crystal  space group  case  functional  remark  formation enthalpy [eV]
Ti₃AuC  No. 63  neutral antisite Ti on the Au sublattice (Ti_Au), 30-atom cell, from the pure elements  rev-vdW-DF2  doubtful: it includes the strain energy of another functional's geometry  1.68